Simulation summary

We ran HSE06 hybrid DFT on InAl4N2P3 [No. 160] (biaxially strained by +1% in the (0001) plane) and found that its volume is 17.4 Å^3/atom. When Pt3Pd2Cu [No. 164] (at p = 3 GPa) is calculated with r2SCAN meta-GGA, the average DOS within approximately ±0.2 eV of the Fermi level is 1.430 states/eV per atom. When TlCrF6 [No. 148] (biaxially strained by +1.5% in the (0001) plane) is calculated with DFT-LDA, the volume is 12.6 Å^3/atom. We ran DFT (PBEsol) on NbRu5CoAl5 [No. 119] (at p = 3 GPa) and found that its average DOS within approximately ±0.4 eV of the Fermi level is 0.580 states/eV per atom. We ran r²SCAN+D3(BJ) on WMo2Se4Te2 [No. 156] (uniaxial [11-20] strain of +3.6%) and found that its calculated energy band gap is 0.42 eV. We ran HSEsol on AuCuZn2 [No. 59] (biaxially strained by -2.4% in the (001) plane) and found that its calculated energy band gap is 0.00 eV. We ran DFT-LDA on RuAgP [F-43m] and found that its volume is 14.7 Å^3/atom. When V6MnCo [Cmmm] (-0.75% biaxial strain in the (010) plane) is calculated with HSE06 hybrid DFT, the volume is 11.9 Å^3/atom. We ran PET-MAD-S 1.6 (machine-learned potential) on BaGaGeF [No. 129] and found that its VRH shear modulus G is 18.76 GPa, its E_VRH is 49.35 GPa, its elastic modulus C11 is 83.51 GPa, its elastic modulus C12 is 32.93 GPa, its elastic modulus C13 is 31.69 GPa and its elastic modulus C33 is 52.00 GPa. We ran MGGAC on Sc3CoAg2 [P4/mmm] and found that its calculated energy band gap is 0.00 eV. We ran HSE06 hybrid DFT on TlIH6 [R-3m] and found that its calculated energy band gap is 0.00 eV. When AlB4N3P2 [Fmm2] is calculated with r²SCAN+rVV10, the volume is 13.2 Å^3/atom.